First-principles data

r2SCAN meta-GGA predicts that Ta₃WB₃ in R3m, no. 160 (+2.25% uniaxial strain along [0001]) has a mean atomic volume of 13 A^3/atom.
GGA-PBEsol gives CoAgCu₆ in P2/m, no. 10 a density of states N(E) averaged over approximately EF ± 0.2 eV of 0.549 states/eV per atom, an electron spin polarization in an energy window around EF of -42.40 % and a max. atomic spin moment ms of 1.423 μB.